Within r2SCAN, an In atom (neighbours O at 2.05, 2.07, 2.16, 2.19 and 2.29 Å; nearest metal In at 3.16 Å; 1.97 Å from the defect) at an O vacancy (charge +2; the missing O was bonded to 4 In; nearest metals In at 2.0 Å, In at 2.3 Å, In at 2.5 Å, In at 2.6 Å and In at 3.1 Å) in amorphous In-Ga-Zn oxide (In:Ga:Zn = 4:1:1) (remark: such values missed their lab check, which had only other elements; a learned potential made the glass; includes a lasting rearrangement of the glass) is found to have a quadrupole coupling C_Q of ¹¹⁵In of -220 MHz and a field-gradient asymmetry η of 0.26. Within RPBE//rev-vdW-DF2, the surface reaction H2O2(ads) → 2 OH(ads) on Mo(110) with 2.3 preadsorbed Cp ligands per nm² (1.75 nm² surface supercell) (remark: no saddle, as the path falls straight to the products; a reactant or product has no intact minimum) is found to have an energy of the proposed path's top above the separately adsorbed products of 4.57 eV and an energy of the proposed path's top relative to the gas-phase reactant of -0.12 eV. The reaction O-H* + VO(OiPr)3 → O-V(OH)(OiPr)3* (addition across a double bond) on hydroxylated (101) surface of α-cristobalite SiO2, 4.9 OH nm⁻², all single silanols (surface cell area 1.63 nm²) was studied in transition-state theory on rev-vdW-DF2//r²SCAN+rVV10 (remark: not checked against measurements), where its log10 of the rate constant of crossing the barrier in s⁻¹ (from the adsorbed state, 100 °C) equals -0.7, its log10 of the rate constant of crossing the barrier in s⁻¹ (from the adsorbed state, 200 °C) equals 2.1, its log10 of the rate constant of crossing the barrier in s⁻¹ (from the adsorbed state, 300 °C) equals 3.9 and its log10 of the rate constant of crossing the barrier in s⁻¹ (from the adsorbed state, 400 °C) equals 5.1. Within harmonic transition-state theory on rev-vdW-DF2, cleavage of ZrI3* into ZrI2* + I* on a D0₂₃ ZrAl3(110) slab terminated by Al (remark: this method missed its lab check on barriers) is found to have a log10 of the forward rate constant in s⁻¹ (200 °C) of 10.1, a log10 of the forward rate constant in s⁻¹ (300 °C) of 10.4, a log10 of the forward rate constant in s⁻¹ (400 °C) of 10.7 and a log10 of the backward rate constant in s⁻¹ (300 °C, per site at unit coverages) of 7.9. A Hf–Ga defect pair (HfAl–GaAl) in alpha-alumina (charge -1, atom: Hf with 6 O at 2.03 to 2.17 Å and 1 Ga at 2.52 Å, part of the defect) was studied in r²SCAN ΔSCF (remark: such values missed their lab check, which had only other elements; the frozen core may make Hf's shifts 10 to 20% too large), where its core-level Hf 4f binding-energy shift (relative to Hf on Al's site at charge +1) equals -2.95 eV, its initial-state part of the Hf 4f shift (relative to Hf on Al's site at charge +1) equals -2.47 eV and its final-state (screening) part of the Hf 4f shift (relative to Hf on Al's site at charge +1) equals -0.48 eV. Within optB88-vdW//rev-vdW-DF2, the dissociation of adsorbed CH3CH2I into adsorbed CH3CHI and H on PF3-precovered Rh(111) (3.0 PF3 per nm²) (1.01 nm² surface supercell) (remark: the same calculation in rev-vdW-DF2 missed its lab check on clean surfaces' barriers; the barrier may be too high, as the path starts above the reactants' lowest state; any barrier to entering the layer is left out; only an estimate, as no saddle converged; a reactant or product has no intact minimum; further bonds break past the saddle) is found to have an energy of the transition state relative to the gas-phase reactant of -0.54 eV. Within r²SCAN ΔSCF on r²SCAN+rVV10 geometries, a C atom (in C2H5Zn; bonded to 3 H and C) of the adsorbed product of the step O-H* + ZnEt2 → O-ZnEt* + C2H6 on hydroxylated hexagonal La2O3(0001), with 10.0 OH per nm² (coverage 0.83 per nm²) (remark: not checked against measurements; one of several forms of this termination; the surface is metastable, as it has a lower form; the product may have lower forms) is found to have an initial-state part of the C 1s shift (relative to C bonded to 3 H and C in gaseous ZnEt2) of -0.71 eV. Within LAK ΔSCF on r²SCAN geometries, a Ga atom (with a share of the trapped electrons; neighbours O at 1.95, 2.01, 2.03 and 2.07 Å; nearest metal Ga at 2.54 Å; 1.68 Å from the defect) at an O vacancy (charge 0; the missing O was bonded to 2 Ga; nearest metals Ga at 1.7 Å, Ga at 1.7 Å, Zn at 2.7 Å, Ga at 2.9 Å and Zn at 3.1 Å) in amorphous In-Ga-Zn oxide (In:Ga:Zn = 1:4:1) (remark: not checked against measurements; a learned potential made the glass) is found to have a core-level Ga 2p binding-energy shift (relative to its element's mean in the defect-free film) of -0.23 eV.